Cu3Sr2 (Cmcm) by r²SCAN → ΔE_f -0.03 eV/atom
Y2Si3O3N4 (P-421m) by HSE → ΔE_f -2.21 eV/atom
CaSrNaSi4O10F (P-1) by r²SCAN → ΔE_f -3.15 eV/atom
AgMg7V8O16 (P-1) by r²SCAN → ΔE_f -2.45 eV/atom
zircon-type dysprosium chromate by r2SCAN+U → ΔE_f -2.81 eV/atom
TlAsO2 (Pbcm) by r2SCAN+rVV10 → ΔE_f -1.15 eV/atom
Pd7MgAs2 (I4/mmm) by r²SCAN → ΔE_f -0.47 eV/atom
AlIn20Bi11Se48 (F222) by HSEsol → ΔE_f -0.47 eV/atom
tungsten tetraboride (P63/mmc) by r²SCAN → ΔE_f 0.19 eV/atom
Sr2PH (R-3m) by r2SCAN+rVV10 → ΔE_f -0.97 eV/atom
AlCo2Fe2 (R-3m) by r²SCAN → ΔE_f -0.28 eV/atom
Ir4MgB4 (P42/n) by r²SCAN → ΔE_f -0.33 eV/atom
Ti4N5 (I4/m) by GGA-PBEsol → ΔE_f -1.65 eV/atom
Pt2Ti (Immm) by r²SCAN → ΔE_f -0.94 eV/atom
zirconium silicon telluride (P4/nmm) by r2SCAN+D4 → ΔE_f -0.91 eV/atom
ZrAgCsTe3 (P21/m) by r2SCAN+rVV10 → ΔE_f -0.97 eV/atom
magnesium chromate (Cmcm) by r²SCAN → ΔE_f -2.28 eV/atom; vs measured: MgCrO4 (phase not stated): formation enthalpy = -1342.8 kJ/mol, or -2.3195 eV/atom (298 K)
ordered AuAlTe0.5Se1.5 (C2) by r2SCAN+rVV10 → ΔE_f -0.48 eV/atom
Ga2CoHf6 (P-62m) by r²SCAN → ΔE_f -0.39 eV/atom
Y4Pt3Si (Pm) by r²SCAN → ΔE_f -1.21 eV/atom
CoBa (R-3m) by r2SCAN+rVV10 → ΔE_f 0.26 eV/atom
Sc17SrB36 (R-3m) by r²SCAN → ΔE_f -0.81 eV/atom
AgP3Se6 (C2) by r2SCAN+D4 → ΔE_f -0.08 eV/atom
TaMgLaCaO6 (Pc) by HSE → ΔE_f -3.22 eV/atom
lithium metathioborate (I-42d) by r2SCAN+rVV10 → ΔE_f -0.93 eV/atom
InCuGeS4 (I-4) by r2SCAN+rVV10 → ΔE_f -0.55 eV/atom
Ti7Zn8PrF48 (R-3) by r²SCAN → ΔE_f -3.24 eV/atom
CdAg2SiTe3Se (Cm) by HSE06+D3 → ΔE_f -0.23 eV/atom
Sc2YO4 (Cmcm) by r²SCAN → ΔE_f -3.65 eV/atom
Sn2GaMg6 (Immm) by OFR2 → ΔE_f -0.18 eV/atom
TiV2N (I4/mmm) by r²SCAN → ΔE_f -1.02 eV/atom
Ga2Sc5Sb2 (Cmce) by r²SCAN → ΔE_f -0.90 eV/atom